Computed values

Mg$_{2}$Sn$_{2}$PAs$_{3}$ (C2, no. 5)
functional: GW (G0W0 from HSE06)
calculated width of the largest electronic gap close to E$_{F}$: 1.552 eV
calculated HOMO-LUMO energy gap ΔE$_{HL}$: 1.552 eV

BeCdPb2As4 (I-42m)
functional: vdW-DF3-opt2
remark: doubtful: it includes the strain energy of another functional's geometry
formation energy from the elements: 0.0 eV atom⁻¹

SnGe (P63/mmc), (0001) surface, 14.1 Å film, hydrogen-capped
functional: r²SCAN
valence band maximum below the vacuum level: 4.5 eV

Fe$_{2}$CoGaC (P2/m, no. 10), nitrogen dopant on a carbon site, 1-in-6 replacement
functional: GAM
DOS within ~0.4 eV of E$_{F}$: 0.834 states/eV per atom
spin polarization P close to the Fermi level: -55.90 %
total spin magnetic moment of the cell: 30.26 Bohr magnetons
max. atomic spin moment m$_{s}$: 2.275 Bohr magnetons